First-principles data

Au3Ag2Cu7 in No. 115 / PBEsol (remark: doubtful) / density of electronic states g(E) within roughly 0.4 eV on either side of the Fermi level: 0.248 states/eV per atom
ZrWC2 in No. 166, neutral O interstitial, 28-atom cell / PBEsol / density of electronic states g(E) within roughly 0.4 eV on either side of the Fermi level: 0.295 states/eV per atom
vanadium oxymonochloride (VOCl), neutral vanadium vacancy in a sheet, 24-atom cell / PBEsol / density of electronic states g(E) within roughly 0.4 eV on either side of the Fermi level: 0.682 states/eV per atom / near-E_F spin polarization: 96.63 % / net spin magnetic moment per cell: 11 μB / largest local spin magnetic moment μ_spin: 1.225 μB
Ta2VC3 in No. 139 / PBEsol / density of electronic states g(E) within roughly 0.4 eV on either side of the Fermi level: 0.416 states/eV per atom
HfNbC2 in No. 123 / PBEsol / density of electronic states g(E) within roughly 0.4 eV on either side of the Fermi level: 0.278 states/eV per atom
Hf3TaSe7Te in No. 156 / rev-vdW-DF2 / density of electronic states g(E) within roughly 0.4 eV on either side of the Fermi level: 0.276 states/eV per atom
CsCl-type LaZn, Sr atom occupying a La lattice site, 1 in 16 / r2SCAN / density of electronic states g(E) within roughly 0.4 eV on either side of the Fermi level: 0.906 states/eV per atom
Zr2Nb3CN4 in No. 8, neutral N vacancy (site 3 of 4), 30-atom cell / r2SCAN / density of electronic states g(E) within roughly 0.4 eV on either side of the Fermi level: 0.334 states/eV per atom
Sn2Si4C5Ge in No. 156, neutral Sn vacancy (site 2 of 2), 36-atom cell / PBEsol / density of electronic states g(E) within roughly 0.4 eV on either side of the Fermi level: 0.157 states/eV per atom
CSi3 in No. 115, neutral C vacancy, 32-atom cell / PBEsol / density of electronic states g(E) within roughly 0.4 eV on either side of the Fermi level: 0.256 states/eV per atom
titanium aluminium carbide 312 (Ti3AlC2) in No. 194 / r2SCAN / density of electronic states g(E) within roughly 0.4 eV on either side of the Fermi level: 0.300 states/eV per atom
1T-titanium(IV) selenide, In atom occupying a Ti lattice site, 1 in 9 / r2SCAN+rVV10 / density of electronic states g(E) within roughly 0.4 eV on either side of the Fermi level: 0.239 states/eV per atom
ordered Zr0.5Ti0.5N in No. 166 / LDA (VWN) / density of electronic states g(E) within roughly 0.4 eV on either side of the Fermi level: 0.364 states/eV per atom
Ti2CTe2 in No. 139, Sb atom occupying a Te lattice site, 1 in 10 / r2SCAN+rVV10 / density of electronic states g(E) within roughly 0.4 eV on either side of the Fermi level: 0.635 states/eV per atom
NbS in P-3m1 / WC / density of electronic states g(E) within roughly 0.4 eV on either side of the Fermi level: 0.632 states/eV per atom
Fe6Co5Ni in No. 47 / r2SCAN / density of electronic states g(E) within roughly 0.4 eV on either side of the Fermi level: 0.546 states/eV per atom / near-E_F spin polarization: -52.77 % / largest local spin magnetic moment μ_spin: 3.099 μB
Ti3CN2 in No. 164, neutral Ti vacancy (next to 3 C and 3 N), 24-atom cell / r2SCAN / density of electronic states g(E) within roughly 0.4 eV on either side of the Fermi level: 0.236 states/eV per atom
YCo2Ge2 in No. 139, neutral Co vacancy, 25-atom cell / LDA (remark: doubtful: the average over energy may be far from the value at the Fermi level itself, and can even change the other way) / density of electronic states g(E) within roughly 0.4 eV on either side of the Fermi level: 0.667 states/eV per atom
ordered HfTa1.5Nb0.5C3 in No. 10 / PBEsol / density of electronic states g(E) within roughly 0.4 eV on either side of the Fermi level: 0.295 states/eV per atom
Nb3Sb in No. 131, neutral C interstitial, under -2.4% of biaxial strain in the (001) plane, 32-atom cell / PBEsol / density of electronic states g(E) within roughly 0.4 eV on either side of the Fermi level: 0.473 states/eV per atom
MnNiP in No. 62 / LDA / density of electronic states g(E) within roughly 0.4 eV on either side of the Fermi level: 0.740 states/eV per atom / near-E_F spin polarization: -37.23 % / largest local spin magnetic moment μ_spin: 1.704 μB
PdCu3 in R-3m, Zn substituting for Pd, under -1% of biaxial strain in the (111) plane, 11.1% Zn / PBEsol / density of electronic states g(E) within roughly 0.4 eV on either side of the Fermi level: 0.327 states/eV per atom
AuSbTe2 in No. 160, Ni atom occupying an Au lattice site, 1 in 7 / PBE / density of electronic states g(E) within roughly 0.4 eV on either side of the Fermi level: 0.575 states/eV per atom
WZrS3Te, sheet / r2SCAN / density of electronic states g(E) within roughly 0.4 eV on either side of the Fermi level: 0.485 states/eV per atom